1. orthorhombic Cs4MnFe3O8 in P21212, orthorhombic: HSE06 net spin moment 0.00 μB per atom
2. trigonal Fe2O3 in P-31c, trigonal: r²SCAN+U net spin moment 1.00 μB per atom; vs measured: Fe2O3 (γ, defect spinel, Fd-3m): saturation moment per atom = 0.472 μB (4.2 K)